Simulation summary

WC predicts that a sheet of VS2 (on the lattice of TaS2) has an E_vac − E_F of 5.74 eV.